Calculated properties

NaTlNpF6 in P-31c, No. 163 by HSE → computed direct gap Eg^dir 4.16 eV